Simulation summary

K3Au3Sb2 (space group R-3m) by r2SCAN meta-GGA → theoretical Kane energy at the minimum direct band gap 4.42 eV
Cs2PdBr4 (space group P4/mmm) by r2SCAN+rVV10 → theoretical Kane energy at the minimum direct band gap 0.00 eV
Ba3Ge2O4Te3 (space group R3m) by r2SCAN meta-GGA → theoretical Kane energy at the minimum direct band gap 0.29 eV
CaSnS2 (space group I4_1/amd), gap: own, wavelength: 589, thickness: 500 by r2SCAN meta-GGA → theoretical Kane energy at the minimum direct band gap 3.31 eV
LiGe2N3 (space group Imm2) by r2SCAN+rVV10 → theoretical Kane energy at the minimum direct band gap 1.41 eV
TiS3 (space group P2_1/m) by r2SCAN+D4 → theoretical Kane energy at the minimum direct band gap 0.00 eV
BaAg2S2 (space group R-3m) by r2SCAN+rVV10 → theoretical Kane energy at the minimum direct band gap 3.98 eV, theoretical optical absorption edge minus bandgap 0.19 eV
Ba2PCl (space group R-3m) by r2SCAN meta-GGA → theoretical Kane energy at the minimum direct band gap 0.43 eV
KSi2P3 (space group C2/c) by r2SCAN+rVV10 → theoretical Kane energy at the minimum direct band gap 0.00 eV
tetragonal CsAuCl3 perovskite (space group I4/mmm) by r2SCAN+rVV10 → theoretical Kane energy at the minimum direct band gap 3.07 eV
MgCdGeSe4 (space group Pnma), gap: G0W0, wavelength: 589, thickness: 500 by r2SCAN meta-GGA → theoretical Kane energy at the minimum direct band gap 0.00 eV
KNa2Au3H9 (space group I4/mmm) by r2SCAN meta-GGA → theoretical Kane energy at the minimum direct band gap 4.93 eV
BaGaSnH (space group P-3m1) by r2SCAN meta-GGA → theoretical Kane energy at the minimum direct band gap 13.38 eV
NaCdSb (space group Pnma) by r2SCAN+rVV10 → theoretical Kane energy at the minimum direct band gap 0.00 eV
AlSnTe (space group R-3m) by r2SCAN+rVV10 → theoretical Kane energy at the minimum direct band gap 0.32 eV, theoretical optical absorption edge minus bandgap 0.94 eV
CaZnTi2O6 (space group P4_2/nmc) by r2SCAN meta-GGA → theoretical Kane energy at the minimum direct band gap 0.00 eV